According to HSE, Gd₃LuMgSi₃O₁₃ (P6₃) (remark: the magnetic order is undecided) has a net magnetic moment μ of 0.33 Bohr magnetons per atom.
According to r²SCAN, MgHfAs2 (P-3m1) has a net magnetic moment μ of 0.00 Bohr magnetons per atom.
At the r²SCAN+U level, CaMnGaO4 (Pmc21) shows a net magnetic moment μ of 0.00 Bohr magnetons per atom.
At the r²SCAN level, Zn₆Hf₇N₁₄ (P3) shows a net magnetic moment μ of 0.00 Bohr magnetons per atom.
According to r²SCAN, YZrSiAsS2 (P4/nmm) has a net magnetic moment μ of 0.00 Bohr magnetons per atom.
At the r²SCAN+rVV10 level, manganese difluoride (P-3m1) (remark: the magnetic order is undecided) shows a net magnetic moment μ of 1.67 Bohr magnetons per atom.
At the r²SCAN level, KCo₃O₆ (Pmm2) shows a net magnetic moment μ of 0.00 Bohr magnetons per atom.
According to r²SCAN, Ba₃TiIr₂O₉ (P6₃/mmc) has a net magnetic moment μ of 0.13 Bohr magnetons per atom.